chalcopyrite MgSiAs2, manganese-for-magnesium substitution (Mn_Mg), substituted fraction x = 1/10; r2SCAN+rVV10; net spin magnetization integrated over the cell: 5 μ_B; largest atomic spin magnetic moment: 4.348 μ_B
Cd2 S6 Se1 Zn5 (space group R3m), neutral zinc vacancy (V_Zn) (site 2 of 5), supercell of 42 atoms; r2SCAN+D3(BJ) (remark: doubtful: the moment doesn't fit the electron count, so bands are partly filled on this k-mesh); net spin magnetization integrated over the cell: 1.217 μ_B; largest atomic spin magnetic moment: 0.234 μ_B
ordered Mg0.375Cd0.5Zn0.125O (space group Pmm2), neutral cadmium vacancy (V_Cd) (site 2 of 3), supercell of 32 atoms; AM05 (remark: doubtful: the moment doesn't fit the electron count, so bands are partly filled on this k-mesh); net spin magnetization integrated over the cell: 1.75 μ_B; largest atomic spin magnetic moment: 0.244 μ_B
ordered In0.75Ga0.125Al0.125N (space group Cm), neutral nitrogen vacancy (V_N) (site 4 of 8), supercell of 32 atoms; B3PW91 (remark: doubtful); net spin magnetization integrated over the cell: 0.000 μ_B; largest atomic spin magnetic moment: 0.000 μ_B
TaVO5 (space group Pmc21), neutral O vacancy (site 2 of 5), 28-atom cell; r2SCAN meta-GGA; net spin magnetization integrated over the cell: 2 μ_B; largest atomic spin magnetic moment: 0.369 μ_B
Lu2 O4 Zn1 (space group C2/m), magnesium-for-lutetium substitution (Mg_Lu) (site 2 of 2), substituted fraction x = 1/8; DFT (PBEsol); net spin magnetization integrated over the cell: 0.936 μ_B; largest atomic spin magnetic moment: 0.150 μ_B
Cd1 Ge1 Li2 S4 (space group Pmn21), neutral cadmium vacancy (V_Cd), supercell of 32 atoms; r2SCAN meta-GGA; net spin magnetization integrated over the cell: 2 μ_B; largest atomic spin magnetic moment: 0.456 μ_B
Y6TaNbO14 (space group C2/m), neutral O vacancy (site 4 of 5), 44-atom cell; r2SCAN meta-GGA (remark: doubtful: two programs disagree under PBEsol); net spin magnetization integrated over the cell: 2 μ_B